Simulation summary

amorphous SiO2 with 4.1 OH per nm², C atom (in C11H24HfN3; bonded to H, 2 C and Hf; one of 5 alike) of reacted HfCp(NMe2)3 (turned into C11H24HfN3 (with H from the slab, on O)), coverage 0.69 per nm² | PBEsol ΔSCF on r2SCAN+rVV10 geometries (remark: its lab check passed, but had no case like this; one small patch, and a learned potential made the glass; the surface is metastable, as it has a lower form; other products may be lower) | C 1s binding energy (referenced to the vacuum level of the adsorbate-free surface, calibrated to one measured line): 290.20 eV